According to ωB97X-D3(BJ), the gas-phase abstraction by a Br atom from Ru(C4H6)(PhEt) giving Ru(cyclo[C(CHCH<sub>3</sub>)CHCHCHCHCH])(CH<sub>2</sub>CHCHCH<sub>2</sub>) and HBr (PhEt: ethylbenzene) has a bond length r(C–H) (reactant 1, reacting bond) of 1.10 Å, a Mayer bond order of the reacting C-H bond in the first reactant of 0.94, a Hirshfeld partial charge on the Ru atom of the first reactant of 0.32 e and a Hirshfeld charge q(C) at the first reactant's reaction site of -0.07 e.
According to ωB97X-D3(BJ), the gas-phase reaction of Pt(CH<sub>3</sub>)<sub>2</sub> with HBr giving the oxidative-addition product PtH(CH<sub>3</sub>)<sub>2</sub>Br (remark: the path may end in a higher isomer of the product) has a distance in the product between the formerly bonded Br and H atoms of 3.75 Å, a Mayer's bond order for the ruptured bromine-hydrogen bond in the reaction product of 0.06, a length of the newly formed Pt–Br bond in the product of 2.43 Å, a Pt-Br Mayer BO (bond formed, product) of 0.79, a length of the newly formed Pt–H bond in the product of 1.52 Å and a Pt-H Mayer BO (bond formed, product) of 0.83.
At the r2SCAN ΔSCF level, the Al–Y complex (AlZr–YZr) in ordered Hf<sub>0.5</sub>Zr<sub>0.5</sub>O<sub>2</sub> (space group Pc) (polar orthorhombic phase, Hf and Zr in alternate (001) planes, charge 0, atom: Al with 6 O at 1.84 to 2.17 Å, part of the defect) (remark: such values missed their lab check, which had only other elements) shows an Al 2p core-level binding energy shift relative to substitutional Al on the Hf site in charge state -1 of 0.29 eV, an Al 2p initial-state CLS vs. Al_Hf (q = -1) of 0.20 eV and a final-state screening term in ΔE<sub>B</sub>(Al 2p) relative to Al_Hf(q = -1) of 0.09 eV.
At the r2SCAN level, 3C-SiC:Se (F-43m, [Se] = 1.5×10²¹ cm⁻³, 3.12% of Si sites) (periodic array of neutral dopants, at the undoped r2SCAN lattice, site symmetry -43m, no spin-orbit coupling) (remark: not checked against measurements; another form is close in energy, and other methods may prefer it; the Fermi level is uncertain) shows an E<sub>F</sub> relative to the CB edge of 0.827 eV.
At the r2SCAN with semicore states level, a Ga atom (bonded to 4 O at 1.83 to 1.90 Å) in amorphous indium gallium zinc oxide with an atomic ratio of In:Ga:Zn = 1:3:2 (defect-free, quenched sample 6) (remark: such values missed their lab check; a learned potential made the glass) shows a C_Q(⁷¹Ga) of 13.4 MHz.
At the r2SCAN+rVV10 level, the reaction SiH3* → SiH2* + H* (decomposition of an adsorbed fragment; the group's H moves to a surface Ge atom that is three or more bonds from its site, and its Si atom bonds to a surface Ge atom that is two bonds from its site) at the two atoms of one dimer (Ge-SiH3 and Sn-H) on Ge(001)-(2×1), bare except at the reaction site (2.56 nm² cell) (remark: a bare dimer is flat rather than buckled in some state) shows a change in the calculated reaction energy on including ZPE of -0.01 eV.
At the PBE0-D3(BJ) on r2SCAN+rVV10 geometries level, the reaction La-O + NH3 → La-NH2 + H-O of one molecule with one La-O bond in La<sub>2</sub>Hf<sub>2</sub>O<sub>7</sub> (amorphous) (at one 2.55 Å bond picked as typical, with the attacked La bonded to 8 O, and the leaving O to 1 Hf and 3 La at angles of 90°, 102° and 103° to the bond) (remark: the same calculation in r2SCAN+rVV10 missed its lab check on reaction energies; a learned potential made the glass; other bonds change too; the search is unsure in glasses with a metal; the energy may include a settling of the glass) shows a reaction energy ΔE referenced to the isolated molecule and the bare glass, negative if favorable of 1.30 eV.
According to PBEsol, the band of the umbrella of CH3 bonded to C (6 modes per cell) at the reacting site after the step N-H* + Mo(NtBu)2(NMe2)2 → N-Mo(NtBu)2(NMe2)* + HNMe2 on β-Si3N4(0001) with 6.0 NH2 and 6.0 NH per nm² (1.5 nm² cell) (remark: not checked against measurements; the product may have lower forms; rough, from few k-points) has an absolute IR intensity A per cell (E ∥ surface, both directions summed) of 56 km/mol.
At the HSE06 level, the Si–vacancy complex (SiHf–VHf) in hafnon (hafnium(IV) silicate) (charge 0, spin 1, about C1 symmetry, nucleus: Si with 4 O at 1.60 to 1.70 Å, 4.42 Å from the atom with the most spin) (remark: the isotropic part lacks core polarization) shows a ²⁹Si a<sub>iso</sub> of 16.2 MHz and a b(²⁹Si) (A∥ = a + 2b) of -0.55 MHz.
At the RPBE level, a single W adatom on θ-TaN(0001), with a full layer of NH in the places of the next N (remark: the same calculation in r2SCAN+rVV10 missed its lab check on metal adatoms; the adatom is metastable, as it's lower once it enters or rearranges the surface; it has partly or wholly broken a bond of the surface; an idealized termination) shows an adsorption energy referenced to the isolated gas-phase atom (negative if bound) of -5.533 eV.
According to rev-vdW-DF2, Cr/1T-PtS<sub>2</sub> monolayer (single adatom) (remark: the same calculation in r2SCAN+rVV10 missed its lab check on metal adatoms; a closer site of lower spin may have been missed) has an adsorption energy referenced to the isolated gas-phase atom (negative if bound) of -1.923 eV.
At the rev-vdW-DF2 level, CH<sub>3</sub>OH adsorbed on Ru(10-15) precovered with p-cymene at 0.6 molecules per nm² (1.69 nm² cell, cymene: p-cymene) (remark: this method missed its lab check on clean surfaces; the search may have missed a lower arrangement of the layer) shows an energy of adsorption (negative = exothermic) of -0.94 eV.
At the r2SCAN level, Bi at the Al position in rhombohedral LAO (charge 0, atom: Al with 6 O at 1.78 to 1.95 Å, 3.8 Å from the defect) shows a net Bader charge on Al in the ground state of 2.51 e and an Al Bader charge variation ΔQ with respect to the perfect lattice of -0.01 e.
At the rev-vdW-DF2 level, the band of the rock of CH3 bonded to three Mo (the lower in wavenumber of 2 such; one mode per cell) at the reacting site after the step Pt(MeCp)Me3 → Pt(MeCp)Me2* + Me* on pristine Mo(110) slab (1.1 nm² cell) (remark: such values missed their lab check in r2SCAN+rVV10; other bonds also changed, which the equation doesn't show; the product may have lower forms) shows a band position (harmonic approximation) of 442 cm⁻¹.
At the r2SCAN ΔSCF level, a Hf atom (bonded to 4 O at 1.98 to 2.47 Å, 1 Al at 2.97 Å and 1 Ti at 3.19 Å; 3.4 Å from the defect's centre; 2.6 Å into the monoclinic HfO2(001) from the electrode's outer plane) at F on O's site (2.7 Å into the monoclinic HfO2(001) from the electrode's outer plane) in a stack of m-HfO<sub>2</sub>(001) between two Ti<sub>3</sub>AlC(001) contacts (remark: atoms' shifts narrowly missed their lab check; one small model of the interface; atoms move off their sites; the stack's own moments are left out; without the defect, a final state screened by an electron from the metal, up to 1 eV under the poorly screened one; a final state screened by an electron from the metal, up to 1 eV under the poorly screened one; the frozen core made Hf's shifts 21% too large in test molecules) shows a Hf 4f chemical shift relative to the same atom in the absence of the defect of -0.37 eV.
At the r2SCAN level, an O atom (bonded to 3 In; 3.96 Å from the defect) at an O vacancy (charge +2; the missing O was bonded to 4 In; nearest metals In at 2.2 Å, In at 2.2 Å, In at 2.4 Å, In at 2.4 Å and In at 3.0 Å) in amorphous In-Zn-O with In:Zn = 5:1 (remark: not checked against measurements; a learned potential made the glass; without the cell's charged background, about 0.2 eV higher per unit of positive charge; with the core hole its sign may differ) shows an initial-state oxygen 1s core-electron binding energy minus its mean value in the film without defects of 0.03 eV and an initial-state chemical shift of the O 1s XPS binding energy from the same atom's defect-free value of 0.05 eV.